Computed values

At the r²SCAN level, LaOsGe<sub>3</sub> (100) (I4mm) (8.8 Å thin film) shows a surface energy of 1.21 J/m².
According to LDA, vanadium substituting for zirconium in cubic zirconium trialuminide (1 out of 8) has a density of states within about 0.4 eV of the Fermi level of 0.487 states/eV per atom.
At the PBEsol level, the Hf<sub>Zr</sub> defect in ZrTi<sub>2</sub>NiSi<sub>4</sub> (Pm) (1 out of 4) shows a density of states within about 0.4 eV of the Fermi level of 0.585 states/eV per atom.
According to r²SCAN+D3(BJ), the O<sub>S</sub> defect in kesterite-type copper zinc tin sulfide (1 out of 16) has a substitution energy of -0.39 eV.
According to rev-vdW-DF2, Zr substituting for Ca in Ba2SrCa (Cm) (1 in 9) (remark: doubtful: it includes the strain energy of another functional's geometry) has a substitution energy of 2.41 eV.
At the r²SCAN+rVV10 level, the Zn<sub>Fe</sub> defect in FePt<sub>6</sub>Cu (P4/mmm) (1 out of 4) shows a substitution energy of -0.22 eV.
According to LDA, a neutral Mo interstitial in NbMo3S2Se6 (P3m1) (36-atom cell, from the pure elements) (remark: doubtful: it includes the strain energy of another functional's geometry) has a formation energy of 0.93 eV.
At the BEEF-vdW level, the Au<sub>Ni</sub> defect in Hf<sub>4</sub>NiSi (I422) (1 out of 4) (remark: doubtful: it includes the strain energy of another functional's geometry) shows a substitution energy of 0.42 eV.